DFT results

Formula & Case & Functional & Remark & Result \\
\hline
Ru(0001) with 1.0 O/nm² on the terrace & etch step *RuO2 + *O → RuO3(g) (the Ru is an adatom, and takes O from the terrace), simulation cell with a 1.01 nm² cross-section parallel to the surface & transition-state theory on RPBE//r2SCAN+rVV10 & not checked against measurements; a higher saddle may lie on the way; its electronic state is in doubt; the products lie above the transition state & lg(k/s⁻¹) for passage over the barrier at 25 °C -4.9; lg(k/s⁻¹) for passage over the barrier at 250 °C 2.9; lg(k/s⁻¹) for passage over the barrier at 600 °C 7.0 \\
hydroxylated α-cristobalite SiO$_2$(101) with 4.9 single silanols per nm² & reaction O-SiMe2(NMe2)* + H → O-SiMe2* + HNMe2 (ligand's removal by a hydrogen atom; following O-H* + SiMe2(NMe2)2 → O-SiMe2(NMe2)* + HNMe2; the grafted Si is bonded to one O of the surface), cell cross-section 1.63 nm² parallel to the surface & HSE06-D3(BJ)//r2SCAN+rVV10 & not checked against measurements; the saddle covers only part of the step & energy barrier measured from the adsorbed state 0.26 eV; ΔE$_{TS}$ with reactants at infinite separation as reference 0.22 eV; reverse barrier from the adsorbed products 0.03 eV; overall activation energy, largest rise from any state to a later one, with desorption included 0.39 eV \\